{"compound": "Ga5SbAs2Se3", "space_group": "Pmm2", "method": "HISS", "bulk modulus [GPa]": 51}
{"compound": "Pt6Al8Si", "space_group": "R-3", "method": "DFT (PBEsol)", "bulk modulus [GPa]": 170}
{"compound": "Nb2O5", "space_group": "C2/m", "method": "PET-OMat-S (machine-learned potential)", "remark": "doubtful: a label or description may not fit the structure that was computed", "bulk modulus [GPa]": 56}
{"compound": "Ta2Mo3", "space_group": "P4/mmm", "method": "MACE-MPA-0 (machine-learned potential)", "bulk modulus [GPa]": 285}
{"compound": "Y6PbGeC2", "space_group": "Fm-3m", "method": "DFT (PBEsol)", "bulk modulus [GPa]": 86}
{"compound": "Hf4Te3SH4Br4", "space_group": "R3m", "method": "PET-OMat-S+D3(BJ) (machine-learned potential)", "bulk modulus [GPa]": 44}
{"compound": "Mo3Se2S2Te2", "space_group": "Cm", "method": "r2SCAN+rVV10", "bulk modulus [GPa]": 48}
{"compound": "Y2SiS", "space_group": "I41/amd", "method": "hybrid DFT (HSE06)", "bulk modulus [GPa]": 78}
{"compound": "SnSe5", "space_group": "C2/m", "method": "rVV10", "bulk modulus [GPa]": 35}
{"compound": "Y3PdAg2", "space_group": "P4/mmm", "method": "DFT (PBEsol)", "bulk modulus [GPa]": 83}
{"compound": "Nb2RuAl3", "space_group": "P63/mmc", "method": "PET-MAD-S 1.6 (machine-learned potential)", "bulk modulus [GPa]": 172}
{"compound": "Ba3In2Sn3", "space_group": "Cmcm", "method": "PET-MAD-S 1.6 (machine-learned potential)", "bulk modulus [GPa]": 31}